Computed values

Formula  Space group  Theory  Linear coefficient of the conduction edge's spin splitting in HSE06 [eV Å]  Share of Rashba's pattern in the conduction edge's spins in HSE06 [%]  Valley splitting of the valence edge in HSE06 [meV]  Excess of the least direct gap over the band gap with spin-orbit coupling in HSE06 [eV]
beta-HgS  F-43m  HSE06 with spin-orbit coupling  0.00  0.00  0.000  0.00